Simulation summary

According to B2GP-PLYP-D3(BJ)//ωB97X-D3(BJ), gaseous Fe(CO)4(NCMe) (name: (acetonitrile)tetracarbonyliron) (remark: not checked against measurements; the double hybrid and the other functionals disagree; spin-contaminated) has an adiabatic electron affinity (anion is a weakly bound complex of fragments) of 0.06 eV.
At the ωB97M-V//ωB97X-D3(BJ) level, gaseous MoOBr (name: bromooxomolybdenum) (remark: not checked against measurements; a ground state's spin is unsure) shows an AEA of 1.56 eV and a vertical detachment energy of the anion of 1.59 eV.